HSE06 gives CsRb₃Tl₂Cl₁₀ in Pmm2 a mean distance from Rb to its 10 nearest neighbours of 3.708 Å.